Calculated properties

Q: What does HSE06 ΔSCF on r2SCAN+rVV10 geometries give for a surface Hf atom (bonded to 6 O, and to O of the adsorbate; 1.8 Å below the adsorbate-free surface's top heavy atom; one of 2 alike) beside reacted acetylacetone (enol) (split into C5H7O2 (on Hf) and H (on O)) on hydroxylated monoclinic HfO2(-111), with 2.3 terminal OH and 2.3 bridging OH per nm² (coverage 0.76 per nm²) (remark: its lab check passed, but had no case like this; other products may be lower; less sure for a transition metal in a compound)?
A: The Hf 4f7/2 binding energy shift relative to the substrate peak is 0.13 eV.